Simulation summary

| crystal | space group | system | method | remark | result |
|---|---|---|---|---|---|
| (010)-oriented orthorhombic MgHf₂N₃ surface | Pnma | - | DFT (r2SCAN) | on (010), O next to Hf, H to N | dissociative chemisorption energy of H₂O with fragments on neighbouring sites at the r²SCAN level -1.23 eV |
| Y2MoO6 | C2/c | interstitial Ag | r2SCAN, against HSE06's band edges | - | donor ionisation energy (EC − ED) 0.69 eV; energy separation between the deepest defect level and the nearest band edge 1.03 eV |
| monoclinic Ni₂FeSe₄ | C2/m | - | DFT (r2SCAN) | - | net magnetic moment μ 0.3 μB/atom |
| (10-10)-oriented hexagonal ZrCo₃B₂ surface | P6/mmm | - | DFT (r2SCAN) | - | γ_surf 2.6 J/m² |